Simulation summary

GeO2 in #217, carriers: electrons, per-atom: 0.1 | r²SCAN | r2SCAN-calculated critical temperature for superconductivity at an electron doping level of 0.1 per atom: 0.0 K | r2SCAN superconducting transition temperature from anisotropic theory with 0.1 added electrons per atom: 0.0 K | r2SCAN electron-phonon coupling constant λ at a doping of 0.1 electrons per atom: 0.28 | r2SCAN logarithmically averaged phonon energy ħω_log with 0.1 added electrons per atom: 21.8 meV